Within HSE06, Au replacing Sn in ilmenite CdO₃Sn (1 of 8 replaced) is found to have a calculated E_LUMO − E_HOMO of 1.688 eV, a total spin magnetic moment of the cell of 1 μB and a largest atomic spin magnetic moment of 0.366 μB. A neutral Se antisite on the W site (site 1 of 3) in MoSeTe₇W₃ (P3m1, No. 156) (simulation box of 36 atoms) was studied in HSE06, where its calculated E_LUMO − E_HOMO equals 0.000 eV. A neutral vacancy on the B sublattice in B₂Eu₃O₆ (R3̄c, No. 167) (simulation box of 44 atoms) was studied in PBE0 (remark: doubtful: the k-mesh, or the interpolation on it, may be too coarse), where its calculated E_LUMO − E_HOMO equals 0.945 eV. Within r2SCAN+D3(BJ), a neutral Ge antisite on the Sn site (next to 3 S and 3 Se) in GeSSe₃Sn (P3m1, No. 156) (simulation box of 36 atoms) is found to have a calculated E_LUMO − E_HOMO of 0.187 eV. Cd₂S₂TeZn (P3m1, No. 156) was studied in LDA, where its calculated E_LUMO − E_HOMO equals 0.154 eV. A neutral Sb vacancy (site 1 of 4) in In2AlPSb2 (P3m1) (48-atom cell) was studied in HISS (remark: doubtful: the moment doesn't fit the electron count, so bands are partly filled on this k-mesh), where its calculated E_LUMO − E_HOMO equals 0.000 eV, its total spin magnetic moment of the cell equals 0.501 μB and its largest atomic spin magnetic moment equals 0.047 μB. As₅Ga₅In₂Sb₂ (Cm, No. 8) was studied in HSE06, where its calculated E_LUMO − E_HOMO equals 0.128 eV. Ge replacing Nb in B-Nb₂O₅ (C2/c, No. 15) (1 of 8 replaced) was studied in GW (G₀W₀@r2SCAN), where its calculated E_LUMO − E_HOMO equals 1.822 eV.